Calculated properties

Ir(111)/Si3N4(0001) (α-silicon nitride type); r²SCAN+rVV10; interlayer distance at the interface 2.03 Å
HfGa2/GaN(0001) Schottky junction; r²SCAN with HSE06 band edges (remark: this method failed its lab check); electron injection barrier 0.27 eV; hole injection barrier 2.89 eV
orthorhombic Ni3B(001)/orthorhombic Cu2CdSiS4(110) interface; r²SCAN+rVV10; minimum interfacial distance 2.12 Å; interface dipole barrier 0.24 eV
cubic Th(111)/hexagonal MoTe2(0001) interface; r²SCAN+rVV10 (remark: this method failed a lab check: work of separation); interfacial work of separation 1.16 J/m²
orthorhombic RuP2(010)/orthorhombic BaAu2P4(001) interface; r²SCAN+rVV10; minimum interfacial distance 2.19 Å
tetragonal TiAlN2(001) [rock salt (100)]/cubic Li2O(111) interface; r²SCAN+rVV10; minimum interfacial distance 1.98 Å; interface dipole barrier 2.73 eV
Hf2Si/Si(110) Schottky junction, with Ga segregation; r²SCAN; interfacial energy 0.92 J/m²
Fd-3m MgAl2O4(100) on P4/nmm SmSF(001); r²SCAN+rVV10 with HSE06 band edges (remark: 4f levels left out); E_v(MgAl2O4) - E_v(SmSF) -2.10 eV; E_c(MgAl2O4) - E_c(SmSF) 3.13 eV
Ge in place of Si at the interface of TiN(111) on Si(111), 1.95×10¹⁴ per cm²; HSE (remark: an idealized interface; the same calculation in r2SCAN failed its lab check); E_seg (from bulk Si) -0.03 eV; ΔSBH for electrons (doped − undoped) -0.01 eV
hexagonal NbN(10-12)/cubic ScSb(100) interface; r²SCAN+rVV10; interfacial work of separation 3.01 J/m²; minimum interfacial distance 2.15 Å; V_CPD -0.13 eV
cubic Ca(110)/cubic CsPbF3(110) interface; r²SCAN+rVV10; minimum interfacial distance 2.11 Å; interface dipole barrier 0.22 eV
hexagonal TaS2(0001)/W(111) [Pm-3n] interface; r²SCAN+rVV10; interfacial work of separation 2.76 J/m²; minimum interfacial distance 2.33 Å; V_CPD 1.82 eV
SiO2/Si(001) interface with La substituted for Si, modeled with a dimer, 1.69×10¹⁴ cm⁻²; HSE (remark: energies inside the insulator are largely the cost of charging the slab; a lone dopant may differ; an idealized interface; this method failed its lab check); energy change on moving the impurity from the main interface site to a substitutional site in the silicon interior 2.38 eV; substitutional impurity energy in the first atomic plane of silicon, referenced to the principal interfacial site 0.00 eV
orthorhombic Cr3C2(001)/cubic PbTiO3(100) interface; r²SCAN+rVV10 (remark: this method failed a lab check: work of separation); interfacial work of separation 3.17 J/m²
cubic Lu2O3(110)/cubic RuAl(110) interface; r²SCAN+rVV10 (remark: this method missed its lab check); zero-frequency relative permittivity of the film's bulk crystal in the out-of-plane direction 11.8; optical dielectric constant of the film's bulk crystal along the film normal 3.94
HfO2(100) [Pca21]/cubic Rb2TeCl6(100) interface; r²SCAN+rVV10; interfacial work of separation 0.38 J/m²; minimum interfacial distance 2.80 Å; interface dipole barrier 2.21 eV
rhombohedral Ti8C5(0001)/hexagonal MoTe2(0001) interface; r²SCAN+rVV10 (remark: this method failed a lab check: work of separation); interfacial work of separation 1.98 J/m²
Pt3Sn(111) on LiNbO3(11−20) (lithium niobate structure); r²SCAN+rVV10; interlayer distance at the interface 2.06 Å
Cu2WS4/HfNBr heterobilayer; HSE06 with r²SCAN's spin-orbit shift; calculated energy gap of HfNBr 2.972 eV; calculated energy gap of Cu2WS4 2.485 eV
I-42d AgInTe2(110) on I-42d ZnSnSb2(110); r²SCAN+rVV10 with HSE06 band edges (remark: not checked against measurements); E_v(AgInTe2) - E_v(ZnSnSb2) -0.52 eV; E_c(AgInTe2) - E_c(ZnSnSb2) -0.09 eV
P42/mnm GeO2(100) on F-43m CdTe(110); r²SCAN+rVV10; interfacial work of separation 0.33 J/m²; minimum interfacial distance 2.47 Å; interface dipole barrier 0.53 eV
tetragonal La2O2Te(103)/tetragonal CdZnTe2(112) [zincblende (110)] interface; r²SCAN+rVV10; interfacial work of separation 0.60 J/m²; minimum interfacial distance 2.00 Å; interface dipole barrier -1.29 eV
K0.5Ag0.5NbO3/AgNbO3 on SrTiO3(001); a dielectric-dependent hybrid+SOC (remark: this method failed a lab check: barrier for electrons); E_c(AgNbO3) - E_c(K0.5Ag0.5NbO3) -0.017 eV
a-MgO0.61N0.26 on GaN; r²SCAN with hybrid band edges (remark: a learned potential made the glass); E_v(GaN) - E_v(MgO0.61N0.26) 0.145 eV
TiSi on CdS(0001); r²SCAN; interfacial energy -0.28 J/m²
amorphous SiO2/largely crystalline HfO2 with an oxide layer of Th, at 10.9×10¹⁴ cations/cm²; r²SCAN (remark: a learned potential made the glass; this method failed its lab check); threshold voltage shift -0.515 V; thickness increment Δt 4.755 Å; formation energy E_f per cation (crystalline oxide reference) 0.618 eV
MoIr3/6H-SiC(0001) Schottky junction; r²SCAN with HSE06 band edges (remark: this method failed its lab check); electron injection barrier 2.00 eV; hole injection barrier 0.91 eV
cubic LaPb3(100)/cubic MnS(100) interface; r²SCAN+rVV10; minimum interfacial distance 2.99 Å; interface dipole barrier -0.29 eV
PdIn on Ga2AsP(001); r²SCAN with HSE06 band edges (remark: this method failed a lab check: a barrier's change between two contacts on one III–V crystal; this method failed a lab check: a barrier's change between two nitrides or other such compounds on Si or Ge); electron injection barrier 1.14 eV; hole injection barrier 0.67 eV
cubic Mo3Ge(100)/cubic CaO(100) Schottky contact; r²SCAN+rVV10 with HSE06 band edges (remark: this method failed a lab check: a barrier's change between two metals on one substrate); electron injection barrier 1.72 eV; hole injection barrier 3.59 eV
InP/InAs0.5P0.5 heterojunction on InP(001); HSE06+SOC; E_c(InAs0.5P0.5) - E_c(InP) -0.232 eV; E_v(InP) - E_v(InAs0.5P0.5) -0.318 eV; calculated energy gap of InP 1.384 eV; calculated energy gap of InAs0.5P0.5 0.834 eV
P42/mnm MoO2(100) on F-43m CdSe(110); r²SCAN+rVV10 with HSE06 band edges (remark: this method failed a lab check: a barrier's change between two metals on one substrate); electron injection barrier 0.24 eV; hole injection barrier 1.15 eV